DyCoSi [P4/nmm]
functional: MS0
net moment: 1.70 μB per atom

Co2ZnSn [Fm-3m], (110) in-plane biaxial strain of +1.6%
functional: DFT (r2SCAN)
net moment: 0.33 μB per atom

MnAgZnIn [P4mm], -0.75% uniaxial strain along [110]
functional: DFT (LDA)
net moment: 0.85 μB per atom

D03 Fe3Ga, under 6 GPa pressure
functional: hybrid DFT (HSE06)
net moment: 2.15 μB per atom

FeIr3 [P4/mmm], (001) in-plane biaxial strain of +1.5%
functional: DFT (r2SCAN)
net moment: 0.00 μB per atom

NiSnF6 [R-3]
functional: MS-PBEl
net moment: 0.25 μB per atom

Sc4TiNbIn6 [I4/mmm]
functional: DFT (r2SCAN)
remark: doubtful: two programs disagree under PBEsol
net moment: 0.19 μB per atom

Y2Mn2FeCoGe4 [C222]
functional: hybrid DFT (HSE06)
net moment: 1.25 μB per atom

Co3NiMn4 [Im-3m]
functional: WC
net moment: 2.14 μB per atom

MoRuIrO6 [P3m1], +1% (0001) biaxial strain, out-of-plane dimension fixed
functional: DFT (r2SCAN)
net moment: 0.21 μB per atom

NdCoSi3 [I4mm]
functional: DFT (PBEsol)
net moment: 0.65 μB per atom

L12 Mn3Ge [Pm-3m], (001) in-plane biaxial strain of -2%
functional: mBEEF
net moment: 1.77 μB per atom
expt.: unstrained Mn3Ge (D0_22, I4/mmm): saturation moment per atom 0.23 μB (298 K, composition Mn3.4Ge)

PtNi2Al [I-4m2]
functional: DFT (r2SCAN)
net moment: 0.24 μB per atom

RhNi3 [I4/mmm], fixed CoNi3 cell
functional: AM05
net moment: 0.54 μB per atom

Sr2MnPbTe4 [P2/m], fixed Sr2CaPbTe4 cell
functional: DFT (r2SCAN)
net moment: 0.62 μB per atom

Zr3Ir6Fe2Co [C2/m]
functional: optB88-vdW
net moment: 0.29 μB per atom